{"formula": "InGa2As3", "sg": "#8", "xc": "GGA-PBE", "energy of formation [eV per atom]": -0.28}
{"formula": "SnSi3Ge4", "sg": "#160", "case": "-3.6% isotropic strain within the (10-10) plane", "xc": "DFT-LDA", "strain normal to the (10-10) plane [%]": 2.385}